We ran r²SCAN+rVV10 on the etch step *GaBr + HBr(g) → *GaBr-Br + H (on 1 P), where Br is shared with Ga (HBr splitting its H-Br bond; once the site has reacted with 1 HBr) on clean GaP(110) slab (1.25 nm² supercell) (remark: the saddle covers only a later part of the step) and found that its gallium-bromine distance in the transition-state geometry, for the bond that forms is 2.77 Å, its interatomic Br-H distance in the activated complex (bond cleaved by the reaction) is 3.01 Å and its lower bound on the barrier's imaginary frequency along the reaction coordinate at the transition state is 60 1/cm.